Computed values

[r²SCAN+rVV10] CsKPbSnBr2Cl4 (space group P-1): atomic volume = 34 Å³/atom
[r2SCAN] LiMgSn2Ta3WO16 (space group P-421m): B0 = 159 GPa
[r²SCAN+rVV10] Lu2ZrN2 (space group P-3m1), (10-11) face: work function = 3.0 eV
[RPBE] Nb4N5 (space group I-4m2), (001) face, slab: large: E_ads(H) from RPBE = -0.94 eV, ΔE_ads(CO) at the RPBE level = -0.46 eV, H adsorption energy minus CO adsorption energy (RPBE) = -0.48 eV
[r2SCAN] FeNi3 (space group C2/m): calculated band gap = 0.0 eV
[r2SCAN] CsDyRu4Ge2As2 (space group P4/mmm): ΔEf = -0.6 eV per atom
[r2SCAN] DyCo2B2 (space group I4/mmm), (001) face (remark: on (001), nearest to B and Dy): r2SCAN energy of CH4 fragments coadsorbed on neighboring sites = -0.49 eV
[r2SCAN] ZrCo3 (space group Cmcm): shear elastic modulus = 62 GPa, Young's modulus of elasticity = 165 GPa
[r2SCAN] Hf5Si3 (space group Pnma): ΔEf = -0.7 eV per atom [experiment: Hf5Si3 (P63/mcm): formation enthalpy = -559 kJ/mol, or -0.724 eV/atom (298 K)]
[BEEF-vdW, on RPBE's structures] TiNbGaGe3 (space group C2), (130) face, slab: large: H adsorption energy (BEEF-vdW) = -0.12 eV, N adsorption energy (BEEF-vdW) = -0.81 eV, E_ads(H) − E_ads(N) (BEEF-vdW) = 0.69 eV
[r²SCAN+rVV10] LaCu3S3 (space group R-3), (2-1-16) surface: surface energy γ = 0.7 J/m²
[r²SCAN+rVV10] Co3Zn2Ga3 (space group C2/m): atomic volume = 12 Å³/atom
[r²SCAN+rVV10] HgZn2Si8P2 (space group P-3m1): shear elastic modulus = 27 GPa, Young's modulus of elasticity = 72 GPa
[r2SCAN] Ta3NbNi2 (space group Fd-3m), (331) face, non-spin-polarized: surface energy γ = 2.5 J/m²
[HSE06, as a correction to r²SCAN+rVV10] Cs4Na3CaSbTe3 (space group C2/m), (001) face: ionisation energy calculated with HSE06 = 2.41 eV, E_vac − E_CBM (HSE06, most stable face) = 0.15 eV
[r2SCAN] orthorhombic Cs2MoO4, (001) face: IP = 5.7 eV